Simulation summary

Within OFR2, Ge2Sc2S2Te3 (R3m, no. 160) is found to have a hole mass (harmonic mean over directions) of 1.719 m_e.